Calculated properties

At the rev-vdW-DF2 level, the band of the scissor of CH2 bonded to C and Si (one mode per cell) at the reacting site before the step O-H* + O-Si(nPr)Cl2* → (O)2Si(nPr)Cl* + HCl (earlier: Si(nPr)Cl3 binds at O-H and loses Cl as HCl) on amorphous SiO2 with 4.1 OH per nm² (1.5 nm² cell) (remark: not checked against measurements; one small patch, and a learned potential made the glass) shows an IR intensity per cell from the dynamic dipole normal to the surface of 0.1 km/mol.